DFT results

hafnium tungsten oxide (HfW2O6) (Pbcn), (310) face / r²SCAN / E_surf: 0.82 J m-2
Bi5Ti2Ta15Nb2O54 (P1), (010) surface / r²SCAN (remark: perhaps lowered by a distortion) / E_surf: 0.88 J m-2
calcium tungsten nitride (CaWN2) (P63/mmc), (10-13) face / r²SCAN+rVV10 / E_surf: 2.26 J m-2
Y8Al3AsO19(20-1) (P21) / r²SCAN (remark: perhaps lowered by a distortion) / E_surf: 1.25 J m-2
tungsten nickel phosphide (WNi2P4) (P-6m2), (10-12) face, no spin / r²SCAN / E_surf: 1.17 J m-2
BaSrCaH4F2 (I4mm), (100) surface / r²SCAN / E_surf: 0.50 J m-2
TiPt6Zn intermetallic (P4/mmm), (113) face / r²SCAN / E_surf: 2.05 J m-2
Na4PtO5 (I4/m), (001) surface / r²SCAN / E_surf: 0.06 J m-2